Computed values

| crystal | system | functional | result |
|---|---|---|---|
| the second transition state in the aqueous cleavage of the Si-Ge bond of Si(GeH3)(OH)2-GeH3 (a cluster model of SiGe) by HF | 6 further explicit waters, etchant at 1 mol/L, associative path; at this point: Si-Ge breaks | B3LYP-D4/C-PCM | Si(central)–Ge(leaving) bond length 3.067 angstrom; modulus of the imaginary frequency ωi 86 1/cm |
| TS3 of F⁻ attack on the Si-Ge bond of the Si(GeH3)(OH)2-GeH3 cluster model of SiGe in aqueous solution | 2 further explicit waters, etchant at 1 mol/L, associative path; at this point: H transfer | B3LYP-D4/C-PCM | Si(central)–Ge(leaving) bond length 4.126 angstrom; modulus of the imaginary frequency ωi 1340 1/cm |
| second intermediate in the aqueous oxidation of the Si-Ge bond of SiH2(OH)-GeH3 (a cluster model of SiGe) by peracetic acid with HF | 3 further explicit waters, etchant at 1 mol/L, its parts already together, multistep oxidation; at this point: adduct | B3LYP-D4/C-PCM | Si(central)–Ge(leaving) bond length 2.482 angstrom; interatomic distance between Si and F in the new bond 1.727 angstrom; ∠(new bond, bond to LG) 96 degrees |